Calculated properties

CH₂CHCH₂-covered Ir(100), simulation cell of 1.19 nm² in the surface plane by rev-vdW-DF2 (remark: at best metastable in rev-vdW-DF2; a forced packing, past saturation) -> E_form per adsorbate (mean, 5.9 nm⁻², reference states CH₄(g), H₂(g)) 2.27 eV
wurtzite gallium mononitride [P6₃mc, no. 186], B–Be complex (B(Ga)–Be(Ga)), charge 0, Cs symmetry, local vibrational mode: the highest of 11, shared by the defect's Be and B by r2SCAN -> ν_harm 801 1/cm, harmonic LVM frequency for ¹⁰B instead of ¹¹B at the defect B site 819 1/cm, harmonic frequency ω with nitrogen-15 substituted for one nitrogen-14 atom at a distance of 1.69 Å from the defect's beryllium 799 1/cm